When the (001) surface of Co2Pt3Ni4 [C2/m] (11.1 Å film) is calculated with HISS, the work function is 4.51 eV.

We ran HSE06 on the (100) surface plane of monoclinic InCu3Au4Sn4 [No. 12] (t_film = 6.6 Å) (remark: doubtful: the k-mesh, or the interpolation on it, may be too coarse) and found that its work function is 4.25 eV.

When the (110) surface of MoCoGa [F-43m] (7.9 Å film) is calculated with r2SCAN, the work function is 4.46 eV.

We ran PBEsol+D3(BJ) on the (100) surface plane of orthorhombic PbO2 [No. 62] (t_film = 12.2 Å) and found that its work function is 6.91 eV.

We ran r2SCAN on the (010) surface plane of orthorhombic MnIr5 [No. 65] (t_film = 11.4 Å) (remark: doubtful) and found that its work function is 5.31 eV.

When the (11-20) surface plane of trigonal SrAu2AgZn2 [No. 164] (t_film = 6.7 Å) is calculated with HSE06, the work function is 3.62 eV.

We ran r2SCAN on the (110) surface plane of tetragonal TaCoCuAl [No. 99] (t_film = 9.9 Å) and found that its work function is 4.45 eV.

We ran r2SCAN+SOC on the (110) surface plane of tetragonal Sc2ZrPd [No. 123] (t_film = 11.6 Å) and found that its work function is 3.46 eV.

When a slab model of the (110) surface of La3PdZn (thickness t ≈ 10 Å (ordered-cell indices), Y substitution at the outermost La sites) is calculated with PBEsol, the work function is 3.07 eV.

We ran LDA on the (100) surface plane of monoclinic ZrTi4Ir [No. 12] (t_film = 16.1 Å) and found that its work function is 3.65 eV.

When a slab model of the (100) surface of Rb3NiO2 (ca. 9 Å thick, outermost rubidium exchanged for sodium) is calculated with PBEsol (remark: doubtful), the work function is 2.38 eV.

When the (100) surface of LaRhPdSbAs [P4/nmm] (13.4 Å film) is calculated with r2SCAN+SOC, the work function is 4.14 eV.

We ran r2SCAN on the (110) surface of V2CrMn [Fm-3m] (8.1 Å film) and found that its work function is 4.85 eV.

We ran LDA on the (110) surface plane of tetragonal Sc3Ir2Cu [No. 123] (t_film = 8.9 Å) and found that its work function is 3.65 eV.

We ran PBEsol on the (010) surface of Pt6Cu5Al [Cmmm] (5.9 Å film) and found that its work function is 5.26 eV.

When a sheet of Ni5AsTe2 [I4/mmm] (2 layers) is calculated with rVV10, the work function is 4.27 eV.